DFT results

[r2SCAN+SOC] AuCu2In [I-4m2], neutral Au vacancy, 36-atom cell, from the pure elements (remark: doubtful: it includes the strain energy of another functional's geometry): formation enthalpy = 1.09 eV